DFT results

With RPA@PBEsol//r²SCAN+rVV10, we obtain for TiCl<sub>4</sub>/fluorinated rutile-TiO<sub>2</sub>(110) (F_t 5.2 nm⁻², F_br 5.2 nm⁻²) (coverage 0.87 × 10¹⁴ cm⁻², molecular state) (remark: not checked against measurements; depends on the slab's thickness; the surface is metastable, as it has a lower form) an E<sub>slab</sub>+ads − E<sub>slab</sub> − E<sub>ads</sub>,free of -0.29 eV. Calculations on GaMe3 adsorbed on Si(100)-(2×1), with one OH and one H on each dimer, and every OH on the same side of the row (coverage 0.85 × 10¹⁴ cm⁻², molecular state) with HSE06-D3//r²SCAN+rVV10 (remark: not checked against measurements) yield an E<sub>slab</sub>+ads − E<sub>slab</sub> − E<sub>ads</sub>,free of -0.89 eV. With RPBE//rev-vdW-DF2, we obtain for CH2CHCCH adsorbed on Mo(111) (remark: the same calculation in rev-vdW-DF2 missed its lab check) a chemisorption or physisorption energy (negative if bound) of -2.70 eV and a formation energy referenced to gas-phase CH<sub>4</sub> and H<sub>2</sub> of 4.42 eV. With ωB97M-V//r²SCAN+rVV10, we obtain for EtOH adsorbed on amorphous Al2O3 with 7.2 F per nm² (coverage 0.90 per nm², intact) (remark: not checked against measurements; one small patch, and a learned potential made the glass; the surface is metastable, as it has a lower form) an E<sub>slab</sub>+ads − E<sub>slab</sub> − E<sub>ads</sub>,free of -1.70 eV. With r²SCAN+rVV10, we obtain for hexafluoroacetylacetone (enol) adsorbed on hydroxylated monoclinic HfO2(-111), with 2.3 terminal OH and 2.3 bridging OH per nm² (coverage 0.76 × 10¹⁴ cm⁻², molecular state) (remark: not checked against measurements; at best metastable, as a reacted form is lower in r2SCAN+rVV10; a bond of the surface opens) an E<sub>slab</sub>+ads − E<sub>slab</sub> − E<sub>ads</sub>,free of -1.79 eV. With optB88-vdW//rev-vdW-DF2, we obtain for CH<sub>3</sub> on nitrogen-covered, Al-terminated θ-CuAl<sub>2</sub>(001) (N coverage 8.2 nm⁻²) (surface cell area 1.46 nm²) (remark: the same calculation in rev-vdW-DF2 missed its lab check on clean surfaces; the surface itself rearranges; the search may have missed a lower arrangement of the layer; may include a further rebuilding of the surface) a chemisorption or physisorption energy (negative if bound) of -2.36 eV and a change in adsorbate binding energy from the clean surface (positive = weakened, negative = strengthened) of -0.07 eV. Calculations on chd adsorbed on Si-terminated C54-TiSi2(111) (chd: 1,3-cyclohexadiene) with RPBE//rev-vdW-DF2 (remark: the same calculation in rev-vdW-DF2 missed its lab check) yield a chemisorption or physisorption energy (negative if bound) of 0.32 eV and a formation energy referenced to gas-phase CH<sub>4</sub> and H<sub>2</sub> of 7.58 eV. Calculations on adsorbed Ti(CH<sub>3</sub>)Cl<sub>3</sub> on N/Ti-terminated TiN(100) with r²SCAN+rVV10//rev-vdW-DF2 (remark: the same calculation in rev-vdW-DF2 missed its lab check) yield a chemisorption or physisorption energy (negative if bound) of -3.93 eV and a reaction energy to form it from solid titanium and gaseous CH<sub>4</sub>, HCl and H<sub>2</sub> of -7.08 eV. With rev-vdW-DF2//r²SCAN+rVV10, we obtain for O3 adsorbed on α-quartz SiO2(0001) with 9.7 geminal silanols per nm² (coverage 0.70 per nm², intact) (remark: the same calculation in r2SCAN+rVV10 missed its lab check) an E<sub>slab</sub>+ads − E<sub>slab</sub> − E<sub>ads</sub>,free of -0.17 eV. Calculations on Si(OEt)4 adsorbed on bare bixbyite In2O3(111) (coverage 0.56 × 10¹⁴ cm⁻², molecular state) with ωB97M-V//r²SCAN+rVV10 (remark: not checked against measurements) yield an E<sub>slab</sub>+ads − E<sub>slab</sub> − E<sub>ads</sub>,free of -2.42 eV. Calculations on SiH2(NHtBu)2 adsorbed on bare NiSi(010), in the setting Pnma, whose b is the shortest axis (coverage 0.44 per nm², intact) with r²SCAN+rVV10 (remark: not checked against measurements; the thin slab distorts; the surface is metastable, as it has a lower form) yield an E<sub>slab</sub>+ads − E<sub>slab</sub> − E<sub>ads</sub>,free of -2.40 eV. With ωB97M-V//r²SCAN+rVV10, we obtain for aniline adsorbed on Ge(100)-(2×1), with one H on each dimer atom (coverage 0.78 × 10¹⁴ cm⁻², molecular state) (remark: not checked against measurements) an E<sub>slab</sub>+ads − E<sub>slab</sub> − E<sub>ads</sub>,free of -0.47 eV. With RPBE//rev-vdW-DF2, we obtain for atomic I adsorbed on Si-terminated CoSi2(111) (remark: the same calculation in rev-vdW-DF2 missed its lab check) a chemisorption or physisorption energy (negative if bound) of -1.97 eV and a formation energy referenced to gas-phase HI and H<sub>2</sub> of -0.93 eV. Calculations on adsorption system of SiHCl<sub>3</sub> on hydroxylated ZrO<sub>2</sub>(-111) (monoclinic phase), 4.5 bridging OH nm^-2 (coverage 0.75 × 10¹⁴ cm⁻², molecular state) with HSE06-D3//r²SCAN+rVV10 (remark: not checked against measurements; at best metastable, as a reacted form is lower in r2SCAN+rVV10; a bond of the surface opens) yield an E<sub>slab</sub>+ads − E<sub>slab</sub> − E<sub>ads</sub>,free of -2.55 eV. Calculations on AlI3 adsorbed on Al/Sc-terminated Al3Sc(111) with r²SCAN+rVV10//rev-vdW-DF2 (remark: the same calculation in rev-vdW-DF2 missed its lab check) yield a chemisorption or physisorption energy (negative if bound) of -2.53 eV and an energy of formation from Al(s), HI(g) and H<sub>2</sub>(g) of -5.37 eV. With rev-vdW-DF2//r²SCAN+rVV10, we obtain for EtOH adsorbed on β-Si3N4(0001) with 6.0 OH and 6.0 NH per nm² (coverage 0.67 × 10¹⁴ cm⁻², molecular state) (remark: not checked against measurements; the surface is metastable, as it has a lower form) an E<sub>slab</sub>+ads − E<sub>slab</sub> − E<sub>ads</sub>,free of -0.73 eV. With optB88-vdW//rev-vdW-DF2, we obtain for adsorbed CH<sub>2</sub>CCHCCH on Al/Ni-terminated NiAl(110) (remark: the same calculation in rev-vdW-DF2 missed its lab check) a chemisorption or physisorption energy (negative if bound) of -2.79 eV and a formation energy referenced to gas-phase CH<sub>4</sub> and H<sub>2</sub> of 6.44 eV. Calculations on RuCp2 adsorbed on Ru(0001) precovered with 7.5 H per nm² (1.59 nm² cell) with rev-vdW-DF2 (remark: this method missed its lab check on clean surfaces) yield a chemisorption or physisorption energy (negative if bound) of -1.05 eV and a change in adsorbate binding energy from the clean surface (positive = weakened, negative = strengthened) of 0.09 eV.